First-principles data

Task: estimate the r²SCAN result for Ga2Co4WMg (space group P4/mmm).
Answer: formation energy per atom -0.12 eV atom⁻¹

Q: What does GGA-PBEsol give for W3VZr2 (space group P4/mmm)?
A: The formation energy per atom is 0.18 eV atom⁻¹.

Task: estimate the GGA-PBEsol result for Hg2MgS2Se (space group Cmc21).
Answer: formation energy per atom -0.55 eV atom⁻¹

Q: What does PET-OMat-S (machine-learned potential) give for VHf3Se8 (space group R-3m) (remark: doubtful: it includes the strain energy of another functional's geometry)?
A: The formation energy per atom is -1.13 eV atom⁻¹.